Computed values

| crystal | space group | case | method | remark | result |
|---|---|---|---|---|---|
| HfZrO4 | Pc | Sc on Hf's site next to a vacancy of O, polar orthorhombic phase, Hf and Zr in alternate (001) planes, charge -1, on the O site with 2 Hf at 2.13 to 2.25 Å and 2 Zr at 2.13 to 2.26 Å, atom: Sc with 6 O at 2.06 to 2.25 Å, part of the defect | r²SCAN | the vacancy's electrons may be shared out unevenly | ground-state q<sub>Bader</sub>(Sc) 2.06 e |
| monoclinic HfO2(010) between Mo(110) electrodes | - | O atom (bonded to 4 Hf at 2.10 to 2.33 Å; 2.4 Å from the defect's centre; 4.1 Å into the monoclinic HfO2(010) from the electrode's outer plane) at H on O's site (1.8 Å into the monoclinic HfO2(010) from the electrode's outer plane) in a stack | r2SCAN ΔSCF | atoms' shifts narrowly missed their lab check; one small model of the interface; atoms move off their sites; the shift's zero is unsure by a few tenths of an eV | O 1s binding energy shift referenced to the average in defect-free monoclinic HfO<sub>2</sub>(010) at 3–5.5 Å from the metal 0.06 eV |
| AlN | - | Ca–vacancy defect pair (Ca<sub>Al</sub>–Va<sub>Al</sub>), spin-polarized, total moment 1 μB at charge state -1 and 2 μB at charge state -2, not the lowest-energy structure but a metastable one at charge state -2 | HSE | a lower electronic state was found; the pair isn't bound at some charges; such energies were too low in their lab check | classical (Franck-Condon) emission energy for radiative electron capture at charge -1 0.20 eV; vertical photoionization energy for electron emission from charge state -2 2.65 eV; classical (Franck-Condon) emission energy for radiative hole capture at charge -2 2.94 eV; E<sub>opt</sub> (vertical), hole photoionization to the valence band from charge -1 5.39 eV |
| AlSb | F-43m | stretched along [111], otherwise unconstrained | r²SCAN | - | volumetric strain at a tensile strain of 15% 10.9 %; volumetric strain at a tensile strain of 17.5% 13.2 %; volumetric strain at a tensile strain of 20% 15.7 % |
| zinc-blende ZnS | F-43m | Au dopant on a Zn site, total magnetic moment 1 μB for q = 0 and 0 μB for q = -1 | HISS | such values missed their lab check | emission FWHM at 0 K for electron capture in charge state 0 0.20 eV; full width at half maximum of the emission band at 0 K for hole capture at charge -1 0.18 eV |
| Sc3OsC4 | Immm | - | RPBE | not checked against measurements; the phonons aren't converged; the lattice has imaginary phonons at 295 K in one or more functionals | a-axis ρ₀λ figure of merit in the constant-mean-free-path approximation 28.9 ×10⁻¹⁶ Ω m²; (ρ₀λ)_b, constant mean free path 8.73 ×10⁻¹⁶ Ω m²; c-axis ρ₀λ figure of merit in the constant-mean-free-path approximation 50.1 ×10⁻¹⁶ Ω m²; direction-averaged ρ₀λ product (constant mean free path approximation) 17.7 ×10⁻¹⁶ Ω m² |
| amorphous gallium-zinc oxide (1:2 Ga:Zn) | - | O atom (bonded to 1 Ga and 2 Zn; to 1 Ga and 3 Zn without the defect; 3.20 Å from the defect) at interstitial H (charge +1; as a hydroxyl; nearest metals Ga at 2.4 Å, Zn at 2.5 Å, Zn at 2.5 Å, Zn at 2.7 Å and Zn at 2.7 Å) | HSE06 on r2SCAN geometries | such values missed their lab check; a learned potential made the glass; includes a lasting rearrangement of the glass | ¹⁷O C_Q 3.82 MHz |
| short-circuited RuO<sub>2</sub>(100)/Pca2_1-Hf<sub>0.5</sub>Zr<sub>0.5</sub>O<sub>2</sub>(001)/RuO<sub>2</sub>(100) heterostructure with each electrode terminated by its O plane | - | 8 cation planes thick, ordered alloy, rutile RuO2 strained to fit the film, abrupt single-domain model, polarization counted from cubic fluorite, with 1/2 O removed and 1/2 F added for each outermost cation at its top interface, polarized away from the top interface | TASK on r2SCAN+rVV10 geometries | not checked against measurements; sensitive to spin | normal component of the electric field within the film (negative if directed against the polarisation) -7.1 MV/cm |